Within TM, Gd3NbO7 (C2221) (+1.5% shear strain between [010] and [100]) is found to have a net moment of 1.9 μB/atom.